{"compound": "cubic MoGe", "space_group": "P2_13", "method": "hybrid DFT (HSE06)", "frequency of the lowest Γ-point optical mode (negative values denote imaginary frequencies) [cm^-1]": 58.17}
{"compound": "hexagonal Y3CuAl3Ge2", "space_group": "P-62m", "method": "DFT-PBEsol", "frequency of the lowest Γ-point optical mode (negative values denote imaginary frequencies) [cm^-1]": 110.8, "phonon-limited basal-plane resistivity at 300 K [μΩ-cm]": 35.08, "phonon-limited resistivity along the c axis at 300 K [μΩ-cm]": 47.31, "total EPC strength λ": 0.397, "300 K electron mean free path [nm]": 5.702}